Calculated properties

With r2SCAN+U+rVV10, we obtain for W2Cl7 (C2) a largest atomic moment of 1.77 μB, a magnetisation of 0.24 T and a lead of parallel spins over the best other order of 1 meV per magnetic atom.